Formula & Symmetry & System & Method & Remark & Result \\
\hline
single gas-phase pair of neutral Ca and Sb atoms & - & lowest electronic state found, head-on collision, vs. center-of-mass energy & scalar-relativistic MP2 & not checked against measurements & distance of closest approach (at 1 eV) 2.287 Å; distance of closest approach (at 3 eV) 2.087 Å; distance of closest approach (at 10 eV) 1.768 Å; distance of closest approach (at 30 eV) 1.464 Å; distance of closest approach (at 100 eV) 1.145 Å; distance of closest approach (at 300 eV) 0.856 Å \\
the gas-phase dissociative electron attachment e⁻ + In(tBu)3 → In(tBu)2⁻ + tBu & - & - & r²SCAN-D4//ωB97X-D3(BJ) & not checked against measurements & thermochemical threshold energy at 0 K 0.34 eV \\
Ga-doped rutile TiO2 with 2 Ga replacing Ti and 1 O vacancy per 8 formula units & - & (110) film, +2% biaxial misfit strain, most stable of the configurations tested, P1 phase, ideal rutile frame with a ≤ b, mechanically clamped single domain at 0 K & r²SCAN+rVV10 with PBEsol's Born charges and ε∞ & this method missed its lab check; for one orientation of the dopants; the cell is polar, so this may be a frozen ferroelectric's response; r2SCAN+rVV10 missed a lab check of how strain shifts anatase's soft mode; undoped rutile TiO2 comes out much too soft & polarization induced by 1 MV/cm (normal to the film, in the softer sense) 4.69 μC/cm²; energy density stored at 1 MV/cm (normal to the film, in the softer sense) 2.35 J/cm³ \\
wurtzite GaN with Sc on 58.3% of the cation sites & - & stress-free, one quasi-random Sc28Ga20N48 cell, single domain & r2SCAN meta-GGA & the same calculation in r2SCAN+rVV10 missed its lab check; uncertain, as one strain is very soft & piezoelectric constant d33 135.7 pm/V; piezoelectric constant d31 -44.4 pm/V; piezoelectric constant d15 -1.2 pm/V \\
thermal ALD of Ni2Si on Ni-terminated δ-Ni2Si(100) (axes b < a < c) from NiCp(NO), then SiH2I2 & - & doses: 10 Pa for 2 s then 100 Pa for 10 s, with 5 s purges & a mean-field microkinetic model on rev-vdW-DF2 (worse than guessing on published processes) & this model missed its lab check; the precursor already loosens a ligand as it lands; the model has no sink for the precursor's carbon, so any that stays limits growth; some by-products' volatility is assumed; saturation is unsure, as dense layers rebuild the surface; by-products leave only because the model's crowding weakens their binding; self-limited growth, off the film's composition, with solid Si3N4 favoured & net Ni growth per cycle (100 °C) 1.9 atoms/nm²; net Si growth per cycle (100 °C) 3.8 atoms/nm² \\
dehydrated amorphous SiO2 with strained, exposed Si sites and 1.4 free OH/nm² & - & C atom (in C6H10; bonded to 3 H and C; one of 2 alike) of reacted 3-hexyne (inserted into a surface Si-O bond), 0.69 nm⁻² coverage & r²SCAN on r²SCAN+rVV10 geometries & one small patch, and a learned potential made the glass; the surface is metastable, as it has a lower form; other products may be lower & Bader charge of C (ground state) 0.09 e; Bader charge of C (with the core hole, counting its charge) -1.10 e; adsorbate's gain of Bader electrons with the core hole (which overstates the charge transfer) 0.12 \\
4H-SiC & P6_3mc, hexagonal & Ni_i defect, most stable configuration of each charge state & r2SCAN meta-GGA & one charge would lose its carrier to a band; not checked against measurements & transition level above valence band (+2/+1) -0.18 eV; pressure coefficient of the transition level's height above the valence band (+2/+1) 8 meV/GPa; pressure coefficient of the transition level's depth below the conduction band (+2/+1) -6 meV/GPa \\
zinc-blende Ge0.5Si0.5 & - & As_Si defect & HSE06 hybrid DFT & - & distance from the As atom to its nearest neighbour, Ge (charge 0) 2.49 Å; displacement of the As atom from the lattice site (charge 0) 0.02 Å \\
BaPtIn2 & Cmcm, orthorhombic & geometry optimized at the r²SCAN level, axis convention a < c < b & DFT (PBEsol) & - & product ρλ of resistivity and mean free path (constant mean free path, along a) 22.0 ×10⁻¹⁶ Ω m²; product ρλ of resistivity and mean free path (constant mean free path, along b) 22.2 ×10⁻¹⁶ Ω m²; product ρλ of resistivity and mean free path (constant mean free path, along c) 19.1 ×10⁻¹⁶ Ω m²; product ρλ of resistivity and mean free path (constant mean free path, from the conductivity's mean over directions) 21.0 ×10⁻¹⁶ Ω m² \\
baddeleyite-type HfO2 & - & F_O defect, 3-fold Hf-coordinated O site, mean distance 2.08 Å, total magnetic moment 1 μB for q = 0 and 0 μB for q = -1 & HSE06 hybrid DFT & - & mass-weighted displacement ΔQ between the charge states (0/-1) 2.21 amu^½ Å; largest displacement of an atom between the charge states (0/-1) 0.13 Å \\
amorphous phase of InGaZnO4 (3 K/ps quench) & - & Ga atom (bonded to 5 O; 3.24 Å from the defect) at interstitial H (charge -1; as a hydroxyl; nearest metals Ga at 2.4 Å, Ga at 2.4 Å, Zn at 2.5 Å, In at 3.1 Å and In at 3.2 Å) & r2SCAN meta-GGA & such values missed their lab check; a learned potential made the glass; metals trap two of the electrons, and in HSE06 such forms are almost never as stable as charge +1; includes a lasting rearrangement of the glass & quadrupole coupling C_Q of ⁷¹Ga 20.1 MHz; field-gradient asymmetry η 0.82 \\
a proton bound to O at the 180° domain wall on (010) in polar orthorhombic (Pca21) ZrO2 & - & with the tetragonal pattern reversed and the polar layers in register, which is locally Pbca, charge +1, defect at (0.25, 0.25, 0.25) of the non-polar parent's cell, 4-fold O site, one defect per 54 Å² of wall, wall moving with oxygen crossing the cation plane & HSE06 on r²SCAN+rVV10 geometries & not checked against measurements & barrier for the same area of wall without the defect 0.768 eV \\